According to CHGNet 0.3.0 (machine-learned potential), MgCdSSe (space group Pmm2) (-1% uniaxial strain parallel to [010]) has an energy relative to the unstrained structure of 0.226 meV/atom and a stress along the uniaxial loading direction (positive for tension) of -0.286 GPa.